Computed values

Within r²SCAN+rVV10, LaPt2(110) on AlGaN2(100) [wurtzite (11-20)] is found to have a minimum atom–atom distance between film and substrate of 2.20 Å and an interface dipole (ID) of -0.896 eV.